Simulation summary

1. ordered ZnSn0.5Ge0.5O3 in #146: DFT-HSE06 density 6.527 g/cm³, mean distance to the nearest neighbour 1.940 Å, lattice constant a 5.141 Å, lattice constant c 13.94 Å, mean distance from the Ge site to its 6 nearest neighbours 1.912 Å
2. BaMnZnF6 in #149: PBEsol+U mean electron effective mass 0.52 electron masses
3. YAgSe2 in #156: TASK hole mass (harmonic mean over directions) 0.839 m_e
4. Hf4Ge4Se3S in I4mm: DFT-HSE06 formation energy -1.09 eV per atom
5. Ta2Pt3 in #139: DFT-r2SCAN bulk modulus 255 GPa
6. YNbN2 in #194, biaxially strained by +4.5% in the (0001) plane: DFT-HSE06 (remark: without LO-TO splitting) highest zone-center phonon frequency 662 cm⁻¹
7. AgScTe2 in #115: DFT-PBEsol formation energy -0.59 eV per atom
8. Ba3Mn2S6 in #139: DFT-PBEsol volume 24.1 Å³ per atom